Zr3Cu4Al2 [C2/m], (001) surface, 14.1 Å film / r²SCAN / surface energy γ: 1.49 J/m²